r²SCAN predicts that Ti<sub>4</sub>Pt<sub>2</sub>C<sub>3</sub> (titanium platinum carbide) (R-3m, no. 166) has a calculated band gap E<sub>g</sub> of 0.00 eV.

r2SCAN+U predicts that Ca<sub>2</sub>W<sub>3</sub>O<sub>8</sub> (calcium tungsten oxide) (Cm, no. 8) has a mass density of 7.69 g cm⁻³ and an energy relative to competing phases of 170 meV per atom.

r2SCAN+rVV10 gives RbKAgSeCl (Cmc2<sub>1</sub>, no. 36) a cell volume per atom of 30.5 Å³ per atom.

r²SCAN gives a (001)-oriented surface of YZr<sub>2</sub>VO<sub>8</sub> (yttrium zirconium vanadium oxide) (I-42m, no. 121) an E<sub>surf</sub> of 0.93 J/m^2.

r2SCAN+rVV10 predicts that Cs<sub>2</sub>CuSbSe<sub>4</sub> (Fddd, no. 70) has a total magnetic moment per atom of 0.00 μ_B/atom.

r²SCAN gives Ni<sub>3</sub>Ta<sub>7</sub>O<sub>20</sub> (nickel tantalum oxide) (Cmm2, no. 35) (metal: Li) a reduction potential vs. Li of 2.68 V and a Li capacity of the first reduction step of 23 mAh/g.

r²SCAN gives intermetallic NbNi<sub>2</sub>Cu (I4/mmm, no. 139) a bulk modulus B of 212 GPa.

r²SCAN gives Sc<sub>4</sub>Ta<sub>2</sub>C<sub>5</sub> (scandium tantalum carbide) (P1, no. 1) a bulk modulus B of 163 GPa.

r²SCAN predicts that Pd6GaSb (P4/mmm) has a heat of formation of -0.44 eV/atom.

r²SCAN gives Ag<sub>16</sub>MnAl<sub>7</sub>SiB<sub>7</sub>O<sub>32</sub> (P1, no. 1) a heat of formation of -1.83 eV/atom.

r²SCAN gives a (20-1)-oriented surface of NiCu<sub>11</sub>Ge<sub>3</sub>Sb (P2<sub>1</sub>/m, no. 11) (nonmagnetic calculation) an E<sub>surf</sub> of 0.99 J/m^2.

r²SCAN gives La3Ga2CrO9 (C2) a mass density of 7.07 g cm⁻³, an energy relative to competing phases of 3 meV per atom and an E<sub>coh</sub> of 6.14 eV/atom.

r²SCAN gives Co3O4 (Fd-3m) a heat of formation of -1.36 eV/atom. Measurements on it find a formation enthalpy of -878.6 kJ/mol (cubic, 298 K).

r²SCAN predicts that spinel CdAl2S4 (Fd-3m) has a heat of formation of -1.14 eV/atom.

r2SCAN+rVV10 predicts that the (101) surface of Zn5Sn2Si3N10 (I-4) (remark: may be polar) has an E<sub>surf</sub> of 2.59 J/m^2.

r²SCAN predicts that Fe2Co2BeAs2 (I4/m) has a largest atomic magnetic moment of 2.56 μ_B, a magnetization of 0.00 T, a Fermi-level spin polarization magnitude of 0.00 % and an energy by which FM order is favored over the best competing order of -10 meV per magnetic atom.

r²SCAN predicts that a (011)-oriented surface of intermetallic TaNi<sub>2</sub>Pt (Pmn2<sub>1</sub>, no. 31) (nonmagnetic calculation) has an E<sub>surf</sub> of 2.71 J/m^2.

r2SCAN+rVV10 gives La<sub>2</sub>SnSb<sub>2</sub>Te<sub>2</sub>Se (P4/nmm, no. 129) a mass density of 6.75 g cm⁻³, an E<sub>coh</sub> of 4.43 eV/atom and a density of states at the Fermi energy of 0.235 per eV per atom.

r²SCAN gives Zn<sub>2</sub>GaO<sub>2</sub>(BO<sub>3</sub>) (Pbam, no. 55) a heat of formation of -2.03 eV/atom.

r²SCAN gives Zr<sub>3</sub>Ni<sub>2</sub>Si<sub>3</sub> (zirconium nickel silicide) (Cmcm, no. 63) a bulk modulus B of 168 GPa.

r2SCANh gives Be49C17N10 (F-43m) a calculated direct band gap of 3.21 eV, a mass density of 2.56 g cm⁻³ and an energy relative to competing phases of 42 meV per atom.

r²SCAN gives intermetallic LaPt (I4<sub>1</sub>/amd, no. 141) a cell volume per atom of 25.4 Å³ per atom.

r²SCAN gives layered perovskite Sr<sub>2</sub>MoO<sub>4</sub> a cell volume per atom of 14.2 Å³ per atom.

r2SCAN+rVV10 predicts that CaSnTeO<sub>6</sub> (P-31c, no. 163) has a modulus of elasticity in shear of 57 GPa and a Young's modulus of 146 GPa.

RPBE predicts that the (11-20) surface of Ni3SnSb (P-6m2) has an E<sub>ads</sub>(H) from RPBE of -0.41 eV.

PBEsol predicts that NiAlGe (nickel aluminum germanide) (F-43m, no. 216) has a modulus of elasticity in shear of 57 GPa and a Young's modulus of 150 GPa.

r2SCAN+rVV10 gives HgAl2O4 (Fd-3m) a CB to CB+1 separation ΔE at the CBM k-point of 3.06 eV, a minimum splitting between the top two valence bands near the VBM of 0.00 eV, a smallest principal effective mass of holes of 1.15 mₑ, an effective hole mass m<sub>h</sub>* along the direction of largest mass of 1.15 mₑ, a splitting between the spin-up and spin-down valence band maxima of 0.00 eV and a separation ΔE between the top valence band and the next lower band at the hole band edge of 0.00 eV.

r2SCAN+rVV10 predicts that BaCuN (barium copper nitride) (C2/c, no. 15) has a heat of formation of -0.52 eV/atom.

r²SCAN predicts that Mg<sub>2</sub>C<sub>3</sub> (magnesium carbide) (C2/m, no. 12) has a modulus of elasticity in shear of 69 GPa and a Young's modulus of 172 GPa.

r²SCAN predicts that ordered Cs<sub>0.5</sub>Na<sub>0.5</sub>Sr<sub>3</sub>Nb<sub>8</sub>O<sub>16</sub> (Pm, no. 6) has a total magnetic moment per atom of 0.00 μ_B/atom.

LDA gives a (103)-oriented surface of SmRu<sub>2</sub>Si<sub>2</sub> (samarium ruthenium silicide) (I4/mmm, no. 139) a work function of 4.44 eV.

r²SCAN gives LaTaO4 (I41/amd) a bulk modulus B of 117 GPa.